aqueous half-reaction [Co(NH3)2(H2O)4]³⁺ + e⁻ ⇌ [Co(NH3)2(H2O)4]²⁺
functional: r²SCAN-D4/SMD//B3LYP-D4 with 12 explicit outer waters
remark: the method's mean absolute error on like measurements is 0.30 V
standard reduction potential vs. SHE: 0.65 V

RP-type layered perovskite Sr₂HfO₄, stress-free, space group P42/ncm, the ideal Ruddlesden-Popper cell's axes a ≤ b, single domain at 0 K and fixed strain
functional: DFT (LDA)
static dielectric tensor component εaa: 22.3
static permittivity εb: 22.3
static dielectric tensor component εcc: 14.1

reaction Ru(CH3C(CH2)CHC(CH2)CH2)(EtCp)* → Ru(EtCp)* + CH3C(CH2)CHC(CH2)CH2* on Ru(10-15)
functional: harmonic transition-state theory on optB88-vdW//rev-vdW-DF2
remark: the same calculation in rev-vdW-DF2 missed its lab check on barriers
log10 of the rate constant of the forward reaction in s⁻¹ at 200 °C: 11.4
log10 of the rate constant of the forward reaction in s⁻¹ at 300 °C: 11.7
log10 of the rate constant of the forward reaction in s⁻¹ at 400 °C: 11.8
300 °C reverse rate constant per site at unit coverages, log10(k/s⁻¹): 3.0

the gas-phase dissociation Ru(allyl)Br(CO)3⁺ → Ru(allyl)(CO)3⁺ + Br
functional: ωB97M-V//ωB97X-D3(BJ)
remark: not checked against measurements
dissociation energy D_0: 1.32 eV

the gas-phase dissociation SnCl3(SMe) → SnCl3 + SMe
functional: B2GP-PLYP-D3(BJ)//ωB97X-D3(BJ)
remark: not checked against measurements
BDE at 0 K: 2.75 eV

regular O atom near the interface of amorphous SiO2 on β-Ga2O3(-201), 3.1 Å into the amorphous SiO2 from interface 2, total charge +1, reaction: O-H → H on another O, sought towards the channel's middle
functional: r²SCAN + transition-state theory with a kT/h prefactor
remark: one path at one site in one model; not checked against measurements
decadic logarithm of the forward rate constant in 1/s, corrected for zero-point energy, at 125 °C: 10.4
decadic logarithm of the forward rate constant in 1/s, corrected for zero-point energy, at 400 °C: 11.7
log10 of the backward rate constant in s⁻¹, including ZPE correction, at 125 °C: 2.1
log10 of the backward rate constant in s⁻¹, including ZPE correction, at 400 °C: 6.7

amorphous In-Ga-Zn oxide (In:Ga:Zn = 1:2:1), O atom (bonded to 2 In, 1 Ga and 1 Zn; 3.81 Å from the defect) at an O vacancy (charge +2; the missing O was bonded to 2 In and 1 Ga; nearest metals In at 2.4 Å, Ga at 2.6 Å, Ga at 2.8 Å, In at 3.0 Å and Ga at 3.2 Å)
functional: DFT-r2SCAN
remark: such values missed their lab check; a learned potential made the glass
¹⁷O quadrupole coupling constant (C_Q): 1.08 MHz
electric field gradient asymmetry parameter: 0.13

InGaZnO₄ (amorphous, low density, 4.75 g/cm³), metal atom (of those within 4 Å) whose 1s level changes most at an O vacancy (charge +2)
functional: r²SCAN ΔSCF
remark: not checked against measurements; a learned potential made the glass; without the cell's charged background, about 0.2 eV higher per unit of positive charge; some sites include a lasting rearrangement of the glass
Ga 2p XPS binding-energy shift from the element's average in the defect-free film (mean over 8 Ga-occupied sites): 0.45 eV
minimum Ga 2p core-level binding-energy shift over 8 Ga sites (relative to the Ga mean in the defect-free film): -0.50 eV
Ga 2p BE shift vs. the defect-free film's Ga mean (highest of 8 sites occupied by Ga): 1.05 eV
Zn 2p XPS binding-energy shift from the element's average in the defect-free film (mean over 10 Zn-occupied sites): 0.73 eV
minimum Zn 2p core-level binding-energy shift over 10 Zn sites (relative to the Zn mean in the defect-free film): -0.08 eV
Zn 2p BE shift vs. the defect-free film's Zn mean (highest of 10 sites occupied by Zn): 1.62 eV

pair of neutral F and Y atoms in vacuum, lowest-lying state found, measured from the free-atom dissociation limit
functional: scalar-relativistic PBE0
remark: not checked against measurements
E_int at R = 0.45 Å: 979.4 eV
E_int at R = 0.5 Å: 731.8 eV
E_int at R = 0.6 Å: 421.7 eV
E_int at R = 0.7 Å: 241.5 eV
E_int at R = 0.8 Å: 138.5 eV
E_int at R = 0.9 Å: 80.41 eV

adsorbed SiIN(C(CH₃)(NCH(CH₃)₂))(CH(CH₃)₂) on CoSi(100) (Co/Si termination)
functional: rev-vdW-DF2
shortest N-Si distance (adsorbate N, surface Si): 1.97 angstrom
shortest H-Co distance (adsorbate H, surface Co): 1.82 angstrom
shortest Si-Co distance (adsorbate Si, surface Co): 2.19 angstrom
d_min(Si_ads-Si_surf): 2.62 angstrom
shortest I-Co distance (adsorbate I, surface Co): 2.67 angstrom
longest C–C bond in the adsorbed species: 1.53 angstrom

a free-standing (110) film of 8 cation layers cut from polar orthorhombic (Pca21) HfO2, polar axis c, at -1.5% biaxial strain, bare
functional: r²SCAN+rVV10
remark: not checked against measurements
E_surf (mean of both faces, relative to the equally strained crystal): 2.17 J/m^2
E − E_bulk(monoclinic P21/c, unstrained): 666.2 meV per cation
total energy of the uncleaved crystal at matching strain relative to that of undeformed monoclinic bulk (space group P21/c): 67.5 meV per cation
magnitude of the vacuum-level offset between the two faces: 0.01 eV

C [Fd-3m], recoiling C atom, bonded to 4 C, 184-atom cell at 0 K, kicked along [-1 -0.32 -0.49], 54° from pointing at a bonded neighbour, on a line that passes 0.4 Å from the C atom 2.9 Å ahead, one trajectory after a recoil of 42.8 eV
functional: RPBE on r²SCAN geometries
remark: not checked against measurements; run without spin, though a magnetic state lies lower
stored energy of the relaxed damage: 20.00 eV

gaseous CdI2, name: cadmium diiodide
functional: CCSD(T)//ωB97X-D3(BJ)
remark: not checked against measurements; probably a little low, as the bonds to iodine come out too short
electron affinity at the fixed neutral geometry: 0.68 eV
vertical photodetachment energy of the anion: 2.44 eV

SiF₃I adsorbed on the Si-terminated TaSi₂(101̄2) surface
functional: RPBE//rev-vdW-DF2
remark: the same calculation in rev-vdW-DF2 missed its lab check
binding energy to the surface (negative if bound): 0.15 eV
formation energy (gas-phase reference states: HF, SiH₄, HI, H₂): -3.83 eV

AlHF* -> AlH* + F* on γ-TiAl(110) with Al termination
functional: rev-vdW-DF2
d(Al–F) at the transition state for the bond being cleaved: 3.35 angstrom
magnitude of the imaginary frequency at the transition state in the rigid-slab approximation: 103 1/cm
total net Bader charge of the adsorbed species in the TS geometry: -1.12 e
ΔE_ZPE‡ for the forward reaction: -0.03 eV

gaseous RuEt⁻, triplet, anion of: ethylruthenium
functional: r²SCAN-D4//ωB97X-D3(BJ)
electronic energy difference E(quintet) − E(triplet): 0.49 eV